Computed values

N on Si's site with added H near the SiO2/Si(001) interface, model 2, 8.3 Å into the Si from interface 1 by DFT-HSE06 (remark: one site in one model; one charge is only metastable; the passivant doesn't stay bonded at the defect; this method missed its lab check) → ε(+1/0) − E_VBM, Si -0.39 eV
missing O atom with Cl added, near the boundary of amorphous Al2O3 on amorphous SiO2, 0.6 Å into the amorphous Al2O3 from interface 1 by DFT-HSE06 (remark: one site in one model; a metastable level; includes a wider rearrangement of the stack; its depth differs with its charge; this method missed its lab check) → E(+1/0) − E_V, with E_V of amorphous Al2O3 4.76 eV, E(0/-1) − E_V, with E_V of amorphous Al2O3 3.23 eV
ordered Mg0.25Zn0.75Se [P-43m], point defect Cd(Zn), an ordered alloy by DFT-HSE06 → shortest Cd–Se separation, defect charge 0 2.61 Å, distance of the Cd atom from the lattice site, charge 0 0.00 Å
Mg at the W(001)/TiN(001) coincidence interface, one solute atom per 0.80 nm², matched at 8:9 surface cells, rotated by 45°, TiN strained by -0.2% and -0.2% by RPBE (remark: not checked against measurements; an idealized interface, with no sites tried inside the TiN) → segregation energy at the most stable site, relative to a substitutional site in bulk W (negative = favorable segregation) -1.29 eV
Ta at the coincidence interface of Ir(111) with Ta-terminated WC-type TaN(0001), one solute atom per 1.02 nm², matched at 16:13 surface cells, rotated by 13.9°, TaN strained by 2.7% and 2.7% by RPBE (remark: not checked against measurements; an idealized interface, with no sites tried inside the TaN) → segregation energy at the most stable site, relative to a substitutional site in bulk Ir (negative = favorable segregation) 0.11 eV
deposition of solid Mo from one MoOCl4(g) and 2 HCOOH(g), releasing 2 CO2(g), 1/2 O2(g) and 4 HCl(g) by CCSD(T) with measured sublimation enthalpies → reaction enthalpy at 298 K 1.36 eV
3C-SiC (F-43m) with In on 3.7% of the C sites (1.8×10²¹ cm⁻³), periodic array of neutral dopants, at the undoped r2SCAN lattice, no spin-orbit coupling by HSE06 on r²SCAN geometries (remark: not checked against measurements; dopant states pin the Fermi level, so the carrier count is an estimate) → mean energy of the minority-spin In p level in the conduction band (above the valence band edge) 2.58 eV, bottom of the minority-spin In p level in the conduction band (above the valence band edge) 2.58 eV, top of the minority-spin In p level in the conduction band (above the valence band edge) 2.58 eV, filling of the minority-spin In p level in the conduction band 2.0 %, share on In of the minority-spin In p level in the conduction band 29 %
corundum (Al2O3), Ga(Al)-O(i), charge -1, spin 1/2, about C1 symmetry, nucleus: O with 3 Al at 1.81 to 1.96 Å and 1 Ga at 1.91 Å, 3.86 Å from the atom with the most spin by r²SCAN on HSE06 geometries (remark: this charge is never the stable one) → nuclear quadrupole coupling constant of ¹⁷O -2.48 MHz, net unpaired spin inside the atomic Voronoi polyhedron 0.049 electrons
amorphous In-Ga-Zn-O (In:Ga:Zn = 1:4:1), Ga atom (neighbours O at 1.81, 1.87, 1.93, 2.03 and 2.05 Å; nearest metal Ga at 2.88 Å; 2.51 Å from the defect) at interstitial H (charge +1; as a hydroxyl; nearest metals Ga at 2.5 Å, Ga at 2.5 Å, Ga at 2.8 Å, Ga at 2.8 Å and In at 3.0 Å) by HSE06 ΔSCF on r²SCAN geometries (remark: not checked against measurements; a learned potential made the glass; without the cell's charged background, about 0.2 eV higher per unit of positive charge) → ΔE_B(Ga 2p) with respect to the pristine-film Ga average -0.23 eV
pristine Al(111), ordered monolayer of the carboxylic acid C19H38O2 (R-COOH → RCOO* + ½ H2, R = octadecyl), 4.84 molecules per nm², 1 per cell by rev-vdW-DF2 (remark: not checked against measurements) → work function of the surface without the monolayer 4.32 eV
Si-I, Zn(Si)-Cr(i), charge +1, spin 3/2, about C3v symmetry, nucleus: Si with 4 Si at 2.34 to 2.40 Å and 1 Cr at 2.57 Å, 2.57 Å from the atom with the most spin, mean of 3 alike by r²SCAN on HSE06 geometries (remark: may be spin-contaminated) → net unpaired spin inside the atomic Voronoi polyhedron 0.054 electrons
amorphous In-Ga-Zn-O (In:Ga:Zn = 10:1:1), O atom (bonded to 2 In and 1 Ga at 2.07 to 2.28 Å), defect-free, quenched sample 7 by HSE06 on r²SCAN geometries (remark: such values missed their lab check; a learned potential made the glass) → ¹⁷O QCC (C_Q) -4.35 MHz